Simulation summary

- bare anatase TiO2(101), surface Ti atom (bonded to 5 O, and to F of the adsorbate; 0.8 Å below the adsorbate-free surface's top heavy atom) beside intact adsorbed CHF3, coverage 0.86 per nm²: r2SCAN on r2SCAN+rVV10 geometries ground-state Bader charge of Ti 2.29 e, atoms-in-molecules (AIM) charge on Ti with the core vacancy present and its charge counted 2.09 e